Simulation summary

Formula; Space group; System; Method; Remark; Result
elementary step CHCHCCHO* + * → CHCHCCO* + H* on Rh(100); -; -; r2SCAN+rVV10//rev-vdW-DF2; not checked against measurements; ΔE_rxn (species adsorbed separately) 0.26 eV
amorphous In-Ga-Zn oxide (In:Ga:Zn = 3:2:1); -; "O atom (bonded to 1 In, 2 Ga and 1 Zn; 3.29 Å from the defect) at interstitial H (charge +1; as a hydroxyl; nearest metals In at 2.4 Å, In at 2.6 Å, Ga at 3.0 Å, In at 3.1 Å and In at 3.3 Å)"; r2SCAN; "such values missed their lab check; a learned potential made the glass"; "¹⁷O quadrupole coupling C_Q (eQV_zz/h) 3.78 MHz; EFG asymmetry parameter η 0.39"
beta-Ga₂O₃; -; complex of an interstitial H atom and Be incorporated on the Ga sublattice (Hᵢ–Be_Ga), charge 0, on the Ga site with 4 O at 1.84 to 1.87 Å, atom: Be with 4 O at 1.60 to 1.94 Å, part of the defect; r2SCAN ΔSCF; such values missed their lab check, which had only other elements; Be 1s binding energy minus that of beryllium substituting for gallium in charge state -1 0.62 eV
parallel bilayer of GaSe-type AlS sliding from AbbA BccB to AbbA CaaC stacking; -; sites labeled bottom to top, uppercase for anions and lowercase for cations; r2SCAN+rVV10; this method missed its lab check; width of a shear domain wall in the Frenkel–Kontorova model 4.75 nm
wurtzite GaN; -; complex of a vacancy on the Ga sublattice and Mn incorporated on the Ga sublattice (VGa–MnGa), charge 0, spin 5/2, about Cs symmetry, nucleus: Ga with 4 N at 1.93 to 1.95 Å, 3.16 Å from the atom with the most spin, mean of 2 alike; PBEsol on HSE06 geometries; "may be spin-contaminated; not a gapped ground state in this method; the isotropic part lacks core polarization"; "⁶⁹Ga isotropic hyperfine coupling 31.7 MHz; axial hyperfine coupling constant b of ⁶⁹Ga (with A∥ = a + 2b) 1.84 MHz"
TiO₂ (anatase, (101) surface, no adsorbates); -; ordered monolayer of the carboxylic acid C12H25NO2 (R-COOH → RCOO* + H*, R = 11-aminoundecyl, H* on a surface anion), 5.17 molecules/nm², 2 per cell; optB88-vdW on rev-vdW-DF2 geometries; "this kind of calculation missed its lab check; such changes were mostly too negative"; coating-induced work function change Δφ from the vacuum level shift under flat-band conditions -0.43 eV
Ni_6 on single-layer MoTe₂; -; most stable structure located, not reacted with the substrate; rev-vdW-DF2; "the same calculation in r2SCAN+rVV10 missed its lab check; an atom lies within the surface; rests on an intact structure that is metastable against reacting with the surface"; "energy per atom above the bulk-metal reference 1.43 eV; fragmentation energy, N → 4 + 2 atoms, both fragments adsorbed -1.99 eV"
SiCl₄* → SiCl₃* + Cl* on NiSi₂(111), Si-terminated, 5.2 CH₂CHCH₂ nm⁻² precoverage; -; 1.15 nm² of surface per periodic cell; harmonic transition-state theory on RPBE//rev-vdW-DF2; "the surface itself rearranges; the layer has a lower arrangement that the search missed; the search may have missed a lower arrangement of the layer; the barrier may be too low, as DFT didn't follow the whole path; may be too fast, as any rise to the separated fragments isn't counted; the reactant is unbound in this method, so this means little"; "log10 of the forward rate constant in s⁻¹ at 200 °C -17.2; log10 of the forward rate constant in s⁻¹ at 300 °C -11.9; log10 of the forward rate constant in s⁻¹ at 400 °C -8.2"
V_O near the a-Al₂O₃/1L-MoS₂ interface; -; 6.2 Å into the amorphous Al2O3 from interface 1, total charge 0, reaction: the O vacancy + H2 → 2 H on its cations; HISS; "one path at one site in one model; may include a change elsewhere in the stack; not checked against measurements"; ΔE = E_final − E_initial -3.02 eV
complexation equilibrium [VO(H₂O)₅]²⁺ + C₆H₄O₂²⁻ ⇌ [VO(C₆H₄O₂)(H₂O)₃] + 2 H₂O in water; -; ligand, in any protonation state: catecholate; PBE0-D3(BJ)/SMD//B3LYP-D4 with 12 explicit outer waters; "the same calculation in ωB97M-V/SMD missed its lab check; the method's mean absolute error on like measurements is 3.3 log units; a structure keeps a stray imaginary mode"; log10 of the association constant at 25 °C 23.0
4H-SiC; -; complex of an interstitial N atom and As incorporated on the Si sublattice (Nᵢ–As_Si), 4H polytype, charge +1, C1 symmetry, local vibrational mode: the 2nd highest of 4; r2SCAN; -; "fraction of the mode's kinetic energy localized on the defect's N atom 0.62; kinetic energy fraction of the mode localized on a C neighbor at 1.35 Å from the defect N 0.12; kinetic energy fraction of the mode localized on a Si neighbor at 1.70 Å from the defect N 0.10; kinetic energy fraction of the mode localized on a Si neighbor at 1.72 Å from the defect N 0.06; kinetic energy distribution (KED) fraction for one silicon atom in the vicinity of the defect 0.02; vibration angle of the defect's N atom with respect to the c-axis 38 degrees"
amorphous InGaZn₄O₇ capped with amorphous Al₂O₃; -; "Zn atom (bonded to 3 O at 1.88 Å; 2.6 Å from the defect's centre; 2.7 Å into the amorphous InGaZn4O7 from the interface) at an O vacancy (charge +2; 1.4 Å into the amorphous InGaZn4O7 from the interface) in a stack"; PBEsol ΔSCF on HSE06 geometries; "atoms' shifts narrowly missed their lab check; one small model of the interface"; "change in the same atom's Zn 2p binding energy on introducing the defect 0.95 eV; Zn 2p binding-energy shift excluding final-state screening, vs. the same atom with no defect 1.17 eV; final-state contribution to the Zn 2p core-level shift relative to the same atom without the defect -0.22 eV"
zinc-blende GaP; F-43m; Sn on P's site, net spin 1 μB at charge 0 and 0 μB at charge -1; HISS; this method missed its lab check; "acceptor level (0/1-) above Ev 0.68 eV; acceptor level (0/1-) below Ec 1.86 eV"
(B, Lu)-codoped w-AlN with B on 4.17% and Lu on 4.17% of cation sites; -; cell relaxed to zero stress, single Al₄₄B₂Lu₂N₄₈ SQS, lowest-energy polarization inversion path found with no imposed uniformity, 48 f.u.; r2SCAN+rVV10; -; "volume per cation site at the transition state 21.18 Å^3; lattice parameter ratio c/a of the transition-state structure 1.595; theoretical band gap (at the transition state) 4.15 eV"
α-cristobalite SiO2(101) with 4.9 single silanols per nm²; -; "Zr atom (in C6H18N3O3Zr; bonded to 3 N, and to 2 O of the surface) of the adsorbed product of the step O-Zr(NMe2)3* + O3 → O-Zr(NMe2)2(NMeCH2-OOOH)* (earlier: Zr(NMe2)4 binds at O-H and loses NMe2 as HNMe2), coverage 0.61 per nm²"; r2SCAN ΔSCF on r2SCAN+rVV10 geometries; "not checked against measurements; the product may have lower forms; less sure for a transition metal in a compound"; "core-level Zr 3d5/2 binding-energy shift relative to Zr bonded to 4 N in gaseous Zr(NMe2)4 1.23 eV; initial-state part of the Zr 3d5/2 shift (relative to Zr bonded to 4 N in gaseous Zr(NMe2)4) 1.64 eV; final-state (screening) part of the Zr 3d5/2 shift (relative to Zr bonded to 4 N in gaseous Zr(NMe2)4) -0.41 eV"
amorphous Ga-Zn-O with Ga:Zn = 1:2; -; "Zn atom (bonded to 4 O; 3.87 Å from the defect) at interstitial H (charge -1; as H on metal; nearest metals Zn at 1.6 Å, Zn at 1.7 Å, Zn at 2.9 Å, Zn at 3.1 Å and Ga at 3.2 Å)"; r2SCAN; "not checked against measurements; a learned potential made the glass; usually not the lowest form at this charge; without the cell's charged background, about 0.2 eV higher per unit of positive charge; with the core hole its sign may differ"; "ΔEB(Zn 1s, initial state) with respect to the pristine-film Zn average -0.17 eV; Zn 1s binding energy shift in the initial-state approximation, relative to the same atom without the defect -0.20 eV"